compound; space group; case; functional; remark; result; lab value
ordered InSb0.75As0.25; P-43m; V_In^{×}, 32-atom simulation cell; PBE0; doubtful; net spin moment of the cell 1 μB; -
potassium tantalate; Pm-3m; -; PW91; -; computed band gap 2.12 eV; band gap 3.5 eV (perovskite)
ordered Ga0.4In0.6As; R3m; (11-20) face, t_film = 6.3 Å; HSE06+D4; -; computed smallest direct gap 1.283 eV; -
rock-salt cadmium sulfide; -; (001) face, t_film = 10.8 Å; PBE; doubtful: it includes the strain energy of another functional's geometry; surface energy 0.22 J/m2; -